Simulation summary

r2SCAN+rVV10 run on PbTe(100)/RuTe2(100) finished: work of separation = 0.883 J m⁻², shortest nearest-neighbour distance across the interface = 2.76 Å, interface dipole potential step ΔV = -0.885 eV
r2SCAN+rVV10 run on Ti3B4(001)/WS2(0001) (remark: this method failed a lab check: work of separation) finished: work of separation = 1.20 J m⁻²
r2SCAN+rVV10 run on Nb2AlC(0001)/SiSe2(100) (remark: this method failed a lab check: work of separation) finished: work of separation = 2.56 J m⁻²
r2SCAN+rVV10 run on Ir(110)/YAlO3(001) (remark: this method failed a lab check: work of separation) finished: work of separation = 2.15 J m⁻²